First-principles data

Within r²SCAN, orthorhombic PtSi (-1% uniaxial strain along [001]) is found to have a longest Si–X distance (X = first-shell neighbor) of 2.868 Å and a strain averaged over the two transverse directions of 0.350 %.

ordered Ge0.25Sn0.625Si0.125 (Cmm2, No. 35) (-1.5% biaxial strain in the (001) plane) was studied in r²SCAN, where its longest Si–X distance (X = first-shell neighbor) equals 2.624 Å and its (001) out-of-plane strain equals 1.427 %.

Within r²SCAN, GeSi7 (Pmm2) (+2% uniaxial strain along [001]) is found to have a longest Si–X distance (X = first-shell neighbor) of 2.406 Å and a strain averaged over the two transverse directions of -0.508 %.

Within r²SCAN, SiC (Imm2, No. 44) (at 16 GPa) is found to have a longest Si–X distance (X = first-shell neighbor) of 1.908 Å and a change in cell volume of -7.001 %.

ordered Si0.5Ge0.5 (Imm2, No. 44) (at 1 GPa) was studied in r²SCAN, where its longest Si–X distance (X = first-shell neighbor) equals 2.415 Å and its change in cell volume equals -1.255 %.

Mg2SiO4 (Cmc2_1, No. 36) was studied in r²SCAN, where its longest Si–X distance (X = first-shell neighbor) equals 1.878 Å.

Within r²SCAN, orthorhombic BaSi2 (Pnma, No. 62) (+0.5% uniaxial strain along [001]) is found to have a longest Si–X distance (X = first-shell neighbor) of 2.416 Å and a strain averaged over the two transverse directions of -0.148 %.

ordered Ge0.625Si0.375 (Cm, No. 8) (+1% biaxial strain in the (010) plane) was studied in HSE06, where its longest Si–X distance (X = first-shell neighbor) equals 2.434 Å and its (010) out-of-plane strain equals -0.402 %.